DFT results

Calculations on Co7Ni3 [C2/m, #12] with DFT (r2SCAN) yield a mean bond length between the Co site and its 12 nearest neighbours of 2.471 Å.